With HSE06 hybrid DFT, we obtain for the strontium platinum oxide Sr$_{2}$PtO$_{4}$ in Cmmm a computed band gap of 2.6 eV.
Calculations on NiIrGeSi in Pmn2$_{1}$ with SCAN yield a computed band gap of 0.0 eV.
With B1WC, we obtain for KClF in I4/mmm a computed band gap of 4.5 eV.
With HSE06 hybrid DFT, we obtain for the cesium yttrium indium bromide CsYIn$_{2}$Br$_{6}$ in R3 a computed band gap of 4.0 eV.
Calculations on TaTi3S4Se4 in P3m1 (on the lattice of TaMo3S4Se4) with HSE06+D3(BJ) yield a computed band gap of 0.0 eV.
Calculations on the scandium gallium copper oxide ScGaCu$_{2}$O$_{4}$ in P$\bar{6}$m2 (m/n superlattice, m = 2, n = 2) with HSE06 hybrid DFT yield a computed band gap of 2.4 eV.
With HSE06 hybrid DFT, we obtain for CaAg$_{5}$In intermetallic in I$\bar{4}$m2 a computed band gap of 0.0 eV.
With DFT (PBEsol), we obtain for cubic Na$_{3}$Sb in Fm$\bar{3}$m (uniaxial [001] strain of +1%) a computed band gap of 0.5 eV. When unstrained Na3Sb (α, P63/mmc) is measured, the band gap is 1.1 eV.